With ωB97M-V//ωB97X-D3(BJ), we obtain for the gas-phase dissociation GaMe3(PH3)⁺ → GaMe2(PH3) + CH3⁺ (remark: not checked against measurements) an E_diss at 0 K of 5.01 eV.
With ωB97M-V//ωB97X-D3(BJ), we obtain for the gas-phase dissociation In(iPr)3⁻ → In(iPr)2⁻ + iPr (remark: not checked against measurements) an E_diss at 0 K of 1.38 eV.
Calculations on the gas-phase dissociation BH(NH3)⁻ (in loosely held pieces) → B(NH3)⁻ (as loosely held pieces) + H with ωB97M-V//ωB97X-D3(BJ) (remark: not checked against measurements; the ion is at best metastable; a dipole-bound anion wouldn't show in this basis) yield an E_diss at 0 K of -0.32 eV.
With ωB97M-V//ωB97X-D3(BJ), we obtain for the gas-phase dissociation ZnCl(O2CH)⁺ (rearranged) → ZnCl + O2CH⁺ (rearranged) (remark: not checked against measurements) an E_diss at 0 K of 1.14 eV.
Calculations on the gas-phase dissociation B(OH)⁺ → B + OH⁺ with ωB97M-V//ωB97X-D3(BJ) (remark: not checked against measurements) yield an E_diss at 0 K of 10.09 eV.
With ωB97M-V//ωB97X-D3(BJ), we obtain for gas-phase elimination of atomic oxygen from MoO2Cl2⁺ yielding MoOCl2⁺ (remark: not checked against measurements) an E_diss at 0 K of 3.42 eV.
Calculations on the gas-phase dissociation IrO2I⁺ → IrO2⁺ + I with ωB97M-V//ωB97X-D3(BJ) (remark: not checked against measurements; includes a large, rough spin-orbit shift) yield an E_diss at 0 K of 3.19 eV.
Calculations on the gas-phase dissociation TeCl(OEt)⁻ → Te(OEt) + Cl⁻ with ωB97M-V//ωB97X-D3(BJ) (remark: not checked against measurements) yield an E_diss at 0 K of 1.10 eV.